Crystal; Space group; System; Theory; Remark; Result
cubic MnPd2Pb; Fm-3m; -; AM05; without LO-TO splitting; highest-frequency Γ mode without LO–TO splitting 166 cm⁻¹
tetragonal KAlS2; P-4m2; -; GAM; -; conduction-band effective mass 0.34 m_e
rhombohedral RbInO2; R-3m; under uniaxial strain of +3% in the [0001] direction; r²SCAN; -; theoretical E_g (direct) 2.775 eV
orthorhombic GeSi2; Imma; under 4 GPa; r²SCAN; -; "cell parameter a 3.844 Å; unit-cell parameter b 11.53 Å; c 5.434 Å; mass per unit volume 3.552 g/cm³; mean nearest-neighbor separation 2.338 Å; minimum distance from Ge to its nearest neighbors 2.368 Å"
orthorhombic ScPt2Ni; Cmmm; -; SevenNet-l3i5 (machine-learned potential); -; volume per atom 15.1 Å³ per atom
monoclinic La4Te3SeS3; C2; -; r²SCAN; -; "mass per unit volume 5.056 g/cm³; mean nearest-neighbor separation 2.885 Å; cell parameter a 7.126 Å; unit-cell parameter b 14.67 Å; c 7.142 Å; β (conventional cell) 101.5 °"
orthorhombic Li2MgI4; Cmmm; -; HSE; -; theoretical band gap 4.39 eV
hexagonal Ca3Al4Cd2; P-62m; -; r²SCAN; doubtful; DOS within ~0.2 eV of E_F 0.398 states/eV per atom
tetragonal Nb2Pd; P4/nmm; -; HSEsol; -; theoretical band gap 0.00 eV
Rh3Mg2In; P4/mmm; -; rev-vdW-DF2; -; DOS within ~0.2 eV of E_F 0.441 states/eV per atom
tetragonal MnCuZn6; P4/mmm; -; HISS; -; magnetization M 0.51 μB per atom
ZrTeHBr; R3m; -; SevenNet-0+D3(BJ) (machine-learned potential); -; "G_VRH 14.86 GPa; Hill Young's modulus E_H 38.97 GPa; second-order elastic constant C11 68.13 GPa; second-order elastic constant C12 26.89 GPa; second-order elastic constant C13 19.08 GPa; second-order elastic constant C33 49.14 GPa"